{"formula": "fluorinated β-Ga₂O₃ (010) surface with an F coverage of 11.6 nm⁻²", "case": "reaction Ga(tfac)* + 2 F* → Ga vacancy + GaF2(tfac)(g) (tfac = trifluoroacetylacetonate) at a top Ga atom (originally bonded to 3 F and 2 O), periodic surface cell, 1.37 nm² in area", "xc": "rev-vdW-DF2//r2SCAN+rVV10", "remark": "not checked against measurements; a state may be metastable; the surface is metastable, as it has a lower form", "desorption energy of the volatile etch product [eV]": 3.82}
{"formula": "the reaction Ru(CH3C(CH2)CHC(CH2)CH2)(EtCp)* → Ru(EtCp)* + CH3C(CH2)CHC(CH2)CH2* on Ru(10-15)", "xc": "r2SCAN+rVV10//rev-vdW-DF2", "remark": "the same calculation in rev-vdW-DF2 missed its lab check", "activation energy from the adsorbed reactant [eV]": 0.15}
{"formula": "W (110), bare", "case": "tetraisopropoxohafnium adsorbed on a full inhibitor layer of butanethiol (bound by BuSH → C4H9* + S* + ½ H2; 2.7 per nm²), less one molecule per cell,, 1.48 nm² of surface per supercell", "xc": "r2SCAN+rVV10", "closest Hf···W contact, Hf of the molecule to W of the surface [Å]": 3.05, "closest O···W contact, O of the molecule to W of the surface [Å]": 2.07, "nearest-neighbor distance from the molecule's Hf to inhibitor S [Å]": 2.59, "height of the precursor Hf atom above the topmost heavy atom of the undisturbed layer [Å]": -1.6, "net molecular charge in the adsorbed state (Bader partitioning) [e]": -0.27}
{"formula": "gaseous Zr(MeCp)Me", "case": "name: methyl(methylcyclopentadienyl)zirconium", "xc": "binary-encounter-Bethe (BEB) theory on Hartree-Fock orbitals with an ωB97M-V threshold", "remark": "not checked against measurements; Hartree-Fock's electronic state may differ from DFT's", "total ionisation cross section σ_ion for 50 eV electrons [Å²]": 21.5, "total ionisation cross section σ_ion for 70 eV electrons [Å²]": 22.3, "total ionisation cross section σ_ion for 100 eV electrons [Å²]": 21.3, "total ionisation cross section σ_ion for 200 eV electrons [Å²]": 16.6, "total ionisation cross section σ_ion for 500 eV electrons [Å²]": 9.60, "total ionisation cross section σ_ion for 1000 eV electrons [Å²]": 5.79}
{"formula": "N_O in a stack of (010)-oriented m-HfO₂ between (001)-oriented TiN electrodes", "case": "in the m-HfO₂ dielectric, 7.0 Å from the terminating plane of the electrode at interface 1, first shell of 3 Hf, density per area 9.4×10¹³ cm⁻²", "xc": "DFT (r2SCAN)", "remark": "one site in one model", "charge state at the electrode Fermi level [e]": -1, "Bader electrons gained by the electrode from the defect": -0.51, "Bader charge on N [e]": -1.75, "d_min of the N atom (bond to Hf) [Å]": 2.08}
{"formula": "clean Si(100) surface with the p(2×2) buckled-dimer reconstruction", "case": "recoil ejection of Si from the surface, kick 25° from the outward normal at a random open azimuth to the Si atom, which has 3 Si-Si bonds to the surface and is outermost, 1.18 nm² cell at 0 K", "xc": "PBEsol on r2SCAN geometries", "remark": "the same calculation in r2SCAN missed its lab check on differences between elements' cohesive energies", "unrelaxed removal energy of neutral Si (all atoms fixed) [eV]": 6.44}
{"formula": "A-type lanthanum oxide", "case": "Kᵢ migration, path: the lowest for long-range travel within one plane, charge +1", "xc": "DFT (r2SCAN)", "remark": "not checked against measurements", "migration energy [eV]": 1.31, "migration volume (positive if pressure raises the barrier) [Å3]": 22.9, "∂Em/∂ε_biax in the (001) plane, tensile strain positive [meV/%]": 291, "min. dE_m/dε over orientations (uniaxial stress ∥ [100], tensile ε > 0) [meV/%]": 3, "maximum strain derivative of the migration barrier over orientations, uniaxial stress along [100] (tensile strain positive) [meV/%]": 122}
{"formula": "gaseous RhCp(OH2)", "case": "name: aqua(cyclopentadienyl)rhodium", "xc": "r2SCAN-D4//ωB97X-D3(BJ)", "remark": "not checked against measurements", "VIE [eV]": 6.13, "adiabatic IP [eV]": 5.81, "electron affinity (vertical) [eV]": 0.26, "EA_ad (anion is a loosely bound fragment complex) [eV]": 0.53, "VDE of the anion (dissociated into weakly bound fragments) [eV]": 1.16}
{"formula": "gaseous Co(NH2)(chd)", "case": "name: amido(1,3-cyclohexadiene)cobalt", "xc": "binary-encounter-Bethe (BEB) theory on Hartree-Fock orbitals with an ωB97M-V threshold", "remark": "not checked against measurements; its ionization threshold is unsure; Hartree-Fock's electronic state may differ from DFT's; a ground state's spin is unsure", "maximum total electron ionization cross section σ_max [Å²]": 18.8, "incident electron energy at maximum ionization cross section [eV]": 80}
{"formula": "gas-phase dissociative ionization e⁻ + Rh(acac)(C4H6) → Rh(C4H6)⁺ + acac + 2 e⁻", "case": "acac: acetylacetonato, ligand: butadiene", "xc": "ωB97M-V//ωB97X-D3(BJ)", "remark": "not checked against measurements", "Eth (thermochemical, 0 K) [eV]": 10.45}
{"formula": "atomic O adsorbed on hydroxylated wurtzite ZnO(10-10), with 3.0 terminal OH, 3.0 bridging OH and 3.0 H2O per nm²", "case": "θ = 0.75 nm⁻²", "xc": "r2SCAN+rVV10", "remark": "at best metastable, as a reacted form is lower in r2SCAN+rVV10; a bond of the surface opens", "sum of the net atomic Bader charges over the adsorbate [e]": -0.73, "adsorbate-induced shift of the vacuum level [eV]": 0.11, "absolute net spin population of the adsorbate from Hirshfeld analysis [μ_B]": 0.00}
{"formula": "oxygen interstitial near the heterointerface of an amorphous Al₂O₃ film on amorphous InGaZn₄O₇", "case": "5.4 Å from interface 2 in a-Al₂O₃, bonded to 1 O for q = +2 and to 4 Al for q = -2", "xc": "HISS", "remark": "one site in one model; a metastable level in HSE06; the defect moves or rebonds away from this site; the same calculation in HSE06 missed its lab check", "trap energy ET − EV for the +1/0 transition, with respect to the a-InGaZn₄O₇ valence band [eV]": 1.18}
{"formula": "CuAu-type In₀.₅Ga₀.₅As", "case": "diffusion of arsenic-site phosphorus via arsenic vacancies, an ordered alloy, path: the lowest for long-range travel within one plane, charge +1", "xc": "DFT (r2SCAN)", "remark": "a rival form or path lies close; not checked against measurements", "migration volume (positive if pressure raises the barrier) [Å3]": 13.5, "∂Em/∂ε_biax in the (001) plane, tensile strain positive [meV/%]": -127, "minimum strain derivative of the migration barrier over orientations, for tensile strain under uniaxial stress along [100] of the tetragonal cell [meV/%]": -82, "(∂Em/∂ε)_max over orientations, uniaxial stress along [100] in the tetragonal setting, tension positive [meV/%]": -43}
{"formula": "clean W(110) vs. amorphous SiO₂ with 4.1 OH/nm²", "case": "initial uptake of tricarbonyl(trimethylenemethane)ruthenium after the inhibitor butanal (100 Pa; a layer with a one-molecule gap in each cell wherever it stays), partial pressure of the precursor: 10 Pa", "xc": "transition-state theory on rev-vdW-DF2//r2SCAN+rVV10 (no better than guessing on published processes)", "remark": "this method missed its lab check on sticking probabilities; first steps on ideal surfaces, not a film's selectivity; one patch of a glass that a learned potential made; the limits are for a further step that takes 1 s or no time; the reference surface relaxed to a lower form; the slab has a lower form; this approach missed its lab check on selectivity; uptake on W(110) is rough", "minimum log10 ratio of the uptake rate on W(110) to that on SiO₂ at 150 °C": -3.4, "minimum log10 ratio of the uptake rate on W(110) to that on SiO₂ at 250 °C": -3.3, "minimum log10 ratio of the uptake rate on W(110) to that on SiO₂ at 350 °C": -3.0, "upper limit of log10 of the uptake rate on W(110) over that on SiO₂ at 150 °C": 1.6, "upper limit of log10 of the uptake rate on W(110) over that on SiO₂ at 250 °C": -0.9, "upper limit of log10 of the uptake rate on W(110) over that on SiO₂ at 350 °C": 1.0}
{"formula": "Si-terminated fluorite NiSi₂(111) joined to a like-terminated fluorite NiSi₂(111) slab through 3.2 × 10¹⁴ atoms cm⁻² of oxygen", "case": "bottom to top, close-packed rows parallel, leads twinned", "xc": "DFT (r2SCAN)", "remark": "this method missed its lab check; an idealized interface; the parted faces rebuild", "W_sep (weakest cleavage plane) [J/m2]": 1.73}
{"formula": "amorphous ternary oxide containing gallium and zinc in a mole ratio of 1 to 2", "case": "O atom (bonded to 2 Ga and 2 Zn; 2.80 Å from the defect) at interstitial H (charge +1; as a hydroxyl; nearest metals Zn at 2.3 Å, Ga at 2.4 Å, Ga at 2.8 Å, Zn at 3.0 Å and Zn at 3.1 Å)", "xc": "LAK on r2SCAN geometries", "remark": "such values missed their lab check; a learned potential made the glass; includes a lasting rearrangement of the glass", "¹⁷O quadrupole coupling C_Q (eQV_zz/h) [MHz]": -2.52}
{"formula": "a regular Hf-O bond near the interface of monoclinic HfO2(001) on amorphous SiO2", "case": "0.3 Å into the monoclinic HfO2 from interface 1, total charge 0, reaction: Hf-O + HF → Hf-F + H-O", "xc": "HISS", "remark": "one path at one site in one model; the bonds that change differ from those named; not checked against measurements", "forward energy barrier [eV]": 0.34, "barrier height for the reverse reaction [eV]": 0.48, "reaction energy [eV]": -0.14}
{"formula": "the aqueous half-reaction [Pd(OH)6]²⁻ + 2 H⁺ + 2 e⁻ ⇌ [Pd(OH)4]²⁻ + 2 H2O", "xc": "DLPNO-CCSD(T)/CBS//B3LYP-D4 plus ωB97M-V/SMD solvation with no outer waters", "remark": "the same calculation in ωB97M-V/SMD missed its lab check; the method's mean absolute error on like measurements is 0.29 V", "standard half-cell reduction potential versus SHE [V]": 1.36}
{"formula": "aqueous-phase F⁻ attack that cleaves the Si–N bond of the SiN_x model cluster Si(NHSiH₃)₂(NH₂)-NHSiH₃", "case": "microsolvated by 3 extra waters, 1 mol/L etchant, associative route", "xc": "ωB97M-V/C-PCM//B3LYP-D4", "remark": "this method missed its lab check", "Gibbs free energy of the reactant complex relative to the separated reactants at 25 °C [kJ mol⁻¹]": 25.5, "ΔG‡(TS1) vs. separated reactants (Si–F formation, 25 °C) [kJ mol⁻¹]": 55.5, "free-energy difference at 25 °C (first intermediate, an adduct, minus separated reactants) [kJ mol⁻¹]": 41.9, "Gibbs free energy of the second transition state (H transfer) relative to the separated reactants at 25 °C [kJ mol⁻¹]": 74.5, "G_rel of intermediate 2 (adduct, 25 °C, reference: reactants at infinite separation) [kJ mol⁻¹]": 70.8, "Gibbs energy ΔG of the Si–N bond-breaking transition state TS3 at 25 °C referenced to infinitely separated reactants [kJ mol⁻¹]": 80.3}
{"formula": "the gas-phase reaction CH3CH2CH2CH2CH3 → CH3CH2CH2CH2 + CH3", "xc": "optB88-vdW//PBE0-D3(BJ)", "remark": "not checked against measurements", "ΔHr(T = 298 K) [kJ mol⁻¹]": 358.1}
{"formula": "Si dangling bond back-bonded to two Si and one O near the HfSiO₄/Si(001) interface", "case": "0.6 Å into the Si from interface 2, the lower (001) face of Si against HfSiO4, total charge 0, reaction: Si-H → bare Si + H in a nearby bond", "xc": "HISS + transition-state theory with a kT/h prefactor", "remark": "one path at one site in one model; the products have a lower arrangement; the same calculation in HSE06 missed its lab check", "log10(k_rev/s⁻¹) with zero-point energy correction at 125 °C": 5.8, "log10(k_rev/s⁻¹) with zero-point energy correction at 400 °C": 9.0}
{"formula": "Mo (110), bare", "case": "reaction Mo(NMe2)4 → C8H23MoN4* + H* (by C-H scission; Mo(NMe2)4 = tetrakis(dimethylamido)molybdenum) at a full inhibitor layer of acetylacetone (enol) (bound by Hacac → C5H7O2* + ½ H2; 3.3 per nm²), cell footprint 1.54 nm², gas pressure set to 10 Pa", "xc": "transition-state theory on rev-vdW-DF2//r2SCAN+rVV10", "remark": "not checked against measurements; an unconfirmed saddle; with estimated vibrations", "Arrhenius activation energy Ea with the adsorbed state as initial state, T = 250 °C [eV]": 2.13, "log10 of the forward rate constant from the adsorbed state (s⁻¹) at 250 °C": -11.1, "log10 γ (γ = reaction probability per collision) at 250 °C": -24.8}
{"formula": "AlN(10-10), with one NH2 on each top Al and one H on each top N", "case": "band of the rock of CH3 bonded to Si (mixed with the antisymmetric Si-C stretch of CH3 bonded to Si; the 3rd highest in wavenumber of 3 such; 2 modes per cell) at the reacting site after the step N-H* + SiMe3(NMe2) → N-SiMe3* + HNMe2, 0.9 nm² cell", "xc": "r2SCAN+rVV10", "remark": "the product may have lower forms", "relative weight of the specified vibration in the band [%]": 61}
{"formula": "m-hafnium oxide", "case": "titanium in an interstitial position (Tiᵢ), net magnetization 0 μB (q = 0), 1 μB (q = -1)", "xc": "DFT (r2SCAN)", "remark": "the spin is unsure; a lower electronic state was found; the host also self-traps holes; such energies were too low in their lab check", "classical (Franck-Condon) emission energy for radiative hole capture at charge -1 [eV]": 3.50}
{"formula": "elementary step Al(CH₃)Cl* → AlCl* + CH₃* on Al-terminated γ-phase TiAl(110)", "xc": "optB88-vdW//rev-vdW-DF2", "remark": "this method puts whole depositions too far uphill", "ΔE_rxn (species adsorbed separately) [eV]": 0.37}
{"formula": "Pt (111), bare", "case": "tetrakis(dimethylamido)hafnium adsorbed on a full inhibitor layer of ethanol (bound by EtOH → C2H5O* + ½ H2; 4.2 per nm²), less one molecule per cell,, 1.67 nm² of surface per supercell", "xc": "rev-vdW-DF2//r2SCAN+rVV10", "remark": "not checked against measurements", "molecular adsorption energy (negative if bound) [eV]": -1.15}
{"formula": "cubic BAs", "sg": "F-43m", "case": "interstitial H, charge -1, atom: B with 1 H at 1.20 Å and 3 As at 2.02 Å, 1.2 Å from the defect", "xc": "HSE06 ΔSCF on r2SCAN geometries", "remark": "such values missed their lab check, which had only other elements", "B 1s core-level binding energy shift from the defect-free crystal [eV]": -1.33}
{"formula": "Al₀.₆₇Sc₀.₃₃N (wurtzite), Lu content 8.33% of cation sites", "case": "cell and ions relaxed to zero stress, single Al₂₈Sc₁₆Lu₄N₄₈ SQS cell", "xc": "hybrid DFT (HSE06)", "remark": "the same calculation in r2SCAN+rVV10 missed its lab check", "high-frequency dielectric constant perpendicular to the c axis": 4.89, "out-of-plane optical dielectric constant (parallel to c)": 5.10}
{"formula": "gas-phase dissociation Mo(EtCp)(CO)(NO)⁻ → Mo(EtCp)(CO)⁻ + NO", "xc": "ωB97M-V//ωB97X-D3(BJ)", "remark": "not checked against measurements; a ground state's spin is unsure", "ΔE of dissociation at 0 K [eV]": 3.80}
{"formula": "acetic acid adsorbed on bare amorphous InGaZnO4", "case": "coverage 0.86 per nm², reacted: split into C2H3O2 (on In and Zn) and H (on O), 1 O-H bond opened", "xc": "ωB97M-V//r2SCAN+rVV10", "remark": "not checked against measurements; one small patch, and a learned potential made the glass; other products may be lower", "reactive chemisorption energy, gas-phase reference (negative = exothermic) [eV]": -2.50}
{"formula": "wurtzite AlN with Ga on 66.7% of the cation sites", "case": "stress-free, one quasi-random Ga32Al16N48 cell", "xc": "hybrid DFT (HSE06)", "static dielectric tensor component ε11 = ε22 at constant strain (3 ∥ c)": 8.73, "clamped static relative permittivity along the c axis": 9.81}
{"formula": "Ni vacancy on Ni/Si-terminated δ-Ni2Si(101)", "case": "non-reconstructed surface, lowest-γ termination", "xc": "RPBE", "remark": "not checked against measurements", "E_form^eff (T = 300 °C, vs. bulk crystal at exact stoichiometry) [eV]": 0.30}